Simulation summary

GaInNb₄B₂ (P6̄m2) / DFT-HSE06 / near-Fermi-level density of states (DOS, window half-width ≈ 0.4 eV) 0.252 states/eV per atom
Sr₂GeO₄ (P2₁/m), neutral Sr vacancy defect (site 1 of 2), 28-atom cell / DFT-PBEsol / total spin moment ms of the cell 2 μB / largest local magnetic moment (spin contribution) 0.232 μB
RhZrMg₂(100) surface (I4/mmm), 4.3 Å film / DFT-r2SCAN / work function Φ 3.65 eV
LiRbGeF₆ (P312) / DFT-HSE06 / formation enthalpy -2.87 eV per atom
ScGe₂TaO₈ (I4̄m2), neutral H at an interstitial site, 24-atom cell / DFT-r2SCAN / total spin moment ms of the cell 1 μB
Co6Ga5Ge (Cmmm) / DFT-r2SCAN (remark: doubtful) / atomic volume 11.6 Å³ per atom
FeMnTa₂(110) surface (Fm3̄m), 4.3 Å film / DFT-r2SCAN / total magnetic moment per atom 0.63 μB per atom
CoNiGe (Pmc21), neutral Ge vacancy (next to 3 Co and 7 Ni), 24-atom cell / DFT-r2SCAN / near-Fermi-level density of states (DOS, window half-width ≈ 0.4 eV) 0.613 states/eV per atom / near-EF spin polarization -33.38 % / total spin moment ms of the cell 10.25 μB / largest local magnetic moment (spin contribution) 1.640 μB
Zn₂SrF₆(010) surface (C2/m), 4.0 Å film / r2SCAN+SOC / ionisation energy 8.04 eV
ScMnFeB2 (I-4m2), neutral N interstitial, 25-atom cell, from the pure elements / DFT-r2SCAN (remark: doubtful) / ΔEf -0.42 eV
CaPtZn3 (Cmcm), (110) surface, 20.5 Å film / DFT-r2SCAN / mean nearest-neighbour distance 2.605 angstrom / film thickness t from the outermost nuclear positions 18.57 angstrom / closest atom–atom distance 2.446 angstrom
CrMoAs₂P₂ (Cm) / PET-OMat-S (machine-learned potential) / bulk modulus B0 139 GPa
K2Pd3Te4 (Fmmm), (001) surface, 13.5 Å film / PBEsol+SOC / E_surf 0.09 J/m²
PdBiSe (P213) / DFT (LDA) (remark: doubtful: it includes the strain energy of another functional's geometry) / formation enthalpy -0.38 eV per atom
SnAgY₂ (P4/mmm), neutral Sn vacancy defect, 32-atom cell / rMS-RPBEl / near-Fermi-level density of states (DOS, window half-width ≈ 0.4 eV) 0.834 states/eV per atom
Mo₃TaSe₈ (Pmm2), S at the Se position (site 3 of 4), 1 in 16 / rev-vdW-DF2 (remark: doubtful: the cells may differ in a second way, such as a distortion that only some of them made, so their differences needn't come from the stated change) / near-Fermi-level density of states (DOS, window half-width ≈ 0.4 eV) 0.287 states/eV per atom
Ag₅F₆(010) surface (C2/m), 4.9 Å film / DFT-HSE06 (remark: doubtful: it includes the strain energy of another functional's geometry) / E_surf 0.47 J/m²
WTiZr₃Si₃ (P6̄c2), neutral Ti-on-W antisite, 32-atom cell / DFT-HSE06 / near-Fermi-level density of states (DOS, window half-width ≈ 0.4 eV) 0.412 states/eV per atom
β-Ga₂O₃, Fe at the Ga position (6-fold site), 1 in 16 / DFT-r2SCAN / lattice parameter a 12.28 angstrom / lattice parameter b 3.043 angstrom / lattice constant c 5.814 angstrom / average bond length at the dopant site (6 nearest neighbors) 2.035 angstrom / ΔV/V (per-atom volumes) 0.462 %
Ag₃PdBa₄ (Pmm2), Au at the Pd position, 1 in 4 / DFT-r2SCAN / lattice parameter a 4.625 angstrom / lattice parameter b 4.895 angstrom / lattice constant c 12.40 angstrom / average bond length at the dopant site (2 nearest neighbors) 3.011 angstrom / ΔV/V (per-atom volumes) 0.620 %
La2Rh3PtP4 (C222), neutral C interstitial, 30-atom cell / DFT-HSE06 / near-Fermi-level density of states (DOS, window half-width ≈ 0.4 eV) 0.281 states/eV per atom
Mn₂TaHf (P4/mmm) / DFT (LDA) (remark: doubtful: it includes the strain energy of another functional's geometry) / formation enthalpy -0.23 eV per atom
Mg3LuSc2N3O3 (C2/m) / DFT-HSE06 / bulk modulus B0 182 GPa
Ni₆PtCr (Fmmm) / DFT-PBEsol / total magnetic moment per atom 0.07 μB per atom